{"compound": "Nb2MoO8", "space_group": "P1", "method": "r²SCAN", "calculated widest gap near the Fermi level [eV]": 2.334, "calculated gap between filled and empty levels [eV]": 2.334}
{"compound": "SnPt₃Se₈", "space_group": "P3̄m1", "system": "neutral platinum-on-selenium antisite defect (site 1 of 4), 36-atom supercell", "method": "r²SCAN+D3(BJ)", "mean outward shift of the defect site's first shell of neighbours [Å]": -0.089, "largest shift of a host atom [Å]": 0.238}
{"compound": "IrCo", "space_group": "R3̄m", "system": "(101̄1)-oriented surface, 6.8 Å thick", "method": "HSE06", "remark": "doubtful: it includes the strain energy of another functional's geometry", "surface energy [J/m²]": 2.36}
{"compound": "rutile MgF2", "space_group": "P42/mnm", "system": "(001) surface, 13.8 Å film", "measured": "bulk MgF2 (P42/mnm): band gap = 12.2 eV", "method": "PBEsol", "calculated band gap [eV]": 6.12}
{"compound": "Mn₃Ni", "space_group": "I4/mmm", "system": "molybdenum substitutional on manganese (site 1 of 2), 1 in every 24 substituted", "method": "PBEsol", "remark": "doubtful", "lattice constant a [Å]": 3.524, "lattice constant c [Å]": 6.896, "mean distance from the doped site to its 12 nearest neighbours [Å]": 2.528, "change in volume per atom [%]": 1.643}
{"compound": "Ag₂HgSiS₃Se", "space_group": "Cm", "method": "r²SCAN", "hole mass (harmonic mean over directions) [m_e]": 0.960}
{"compound": "CaPt₂AlGe", "space_group": "P4/nmm", "system": "(100)-oriented surface, 6.1 Å thick", "method": "rMS-RPBEl", "calculated band gap [eV]": 0.00}
{"compound": "IrRh₂In₄", "system": "(101̄1)-oriented film, around 8 Å in thickness, indices relative to the ordered structure's axes", "method": "PBEsol", "lattice constant a [Å]": 4.493, "lattice constant b [Å]": 14.71, "mean distance to the nearest neighbour [Å]": 2.640, "height between the outermost atoms [Å]": 6.703}